First-principles data

DFT (r2SCAN) gives Sn2SeO3 (R-3m) a mass per unit volume of 5.896 g/cm^3, a mean nearest-neighbour (NN) spacing of 2.203 Å, an a-axis length of 6.855 Å, a c of 15.13 Å and an O-site bond length averaged over the 3 nearest neighbours of 2.122 Å.

DFT-PBE gives BaCuF3 (Pm-3m) a mass per unit volume of 5.460 g/cm^3, a mean nearest-neighbour (NN) spacing of 2.317 Å, an a-axis length of 4.280 Å and a Cu-site bond length averaged over the 6 nearest neighbours of 2.140 Å.

DFT (r2SCAN) gives perovskite SnBaO3 a mass per unit volume of 7.137 g/cm^3, a mean nearest-neighbour (NN) spacing of 2.239 Å, an a-axis length of 4.136 Å and a Sn-site bond length averaged over the 6 nearest neighbours of 2.068 Å. Experimentally, it has a density of 7.24 g/cm³ and a = 4.1 Å (perovskite).

DFT-PBE gives cubic perovskite VSrO3 a mass per unit volume of 5.385 g/cm^3, a mean nearest-neighbour (NN) spacing of 2.090 Å, an a-axis length of 3.860 Å and a V-site bond length averaged over the 6 nearest neighbours of 1.930 Å. As measured, it has a = 3.842 Å (cubic perovskite, powder X-ray diffraction).

DFT-PBEsol predicts that ordered Ba0.5Sr0.5Zr0.5Ti0.5O3 (P4/n) has a mass per unit volume of 5.788 g/cm^3, a mean nearest-neighbour (NN) spacing of 2.128 Å, an a-axis length of 5.709 Å and a c of 8.099 Å.

rev-vdW-DF2 predicts that SnZnS2 (P-6m2) has a mass per unit volume of 3.732 g/cm^3, a mean nearest-neighbour (NN) spacing of 2.433 Å, an a-axis length of 3.837 Å, a c of 17.33 Å and a Zn-site bond length averaged over the 3 nearest neighbours of 2.233 Å.

DFT-PBE predicts that AgSn2 (R-3m) has a mass per unit volume of 7.825 g/cm^3, a mean nearest-neighbour (NN) spacing of 3.063 Å, an a-axis length of 3.296 Å, a c of 23.36 Å and a Sn-site bond length averaged over the 12 nearest neighbours of 3.299 Å.

DFT-PBEsol predicts that HfGeSi2O8 (I-4m2) has a mass per unit volume of 5.938 g/cm^3, a mean nearest-neighbour (NN) spacing of 1.699 Å, an a-axis length of 6.375 Å, a c of 5.989 Å and a Ge-site bond length averaged over the 8 nearest neighbours of 2.109 Å.